Task: estimate the r2SCAN, quasi-harmonic to first order result for LuZrO₃F (P2₁).
Answer: direction-averaged linear expansion coefficient α_L(300 K) computed with the r2SCAN functional 7.3 ppm/K, r2SCAN average linear TEC in the range 300–1000 K 8.6 ppm/K, r2SCAN Grüneisen parameter γ at 300 K 1.44 and r2SCAN thermal pressure coefficient at 300 K 3.91 MPa/K

Task: estimate the r2SCAN, quasi-harmonic to first order result for TlBiO₄ (P2₁/c).
Answer: direction-averaged linear expansion coefficient α_L(300 K) computed with the r2SCAN functional 4.3 ppm/K, r2SCAN average linear TEC in the range 300–1000 K 5.4 ppm/K, r2SCAN Grüneisen parameter γ at 300 K 0.60 and r2SCAN thermal pressure coefficient at 300 K 1.42 MPa/K

Q: What does r2SCAN, quasi-harmonic to first order give for Co₂MnO₅(OH) (Pmn2₁)?
A: The direction-averaged linear expansion coefficient α_L(300 K) computed with the r2SCAN functional is 6.7 ppm/K, the r2SCAN average linear TEC in the range 300–1000 K is 8.9 ppm/K, the r2SCAN Grüneisen parameter γ at 300 K is 1.35 and the r2SCAN thermal pressure coefficient at 300 K is 4.32 MPa/K.

Q: What does r2SCAN, quasi-harmonic to first order give for Nb₅Fe₄Pd (C2/m)?
A: The direction-averaged linear expansion coefficient α_L(300 K) computed with the r2SCAN functional is 7.3 ppm/K, the r2SCAN average linear TEC in the range 300–1000 K is 7.7 ppm/K, the r2SCAN Grüneisen parameter γ at 300 K is 1.45 and the r2SCAN thermal pressure coefficient at 300 K is 3.79 MPa/K.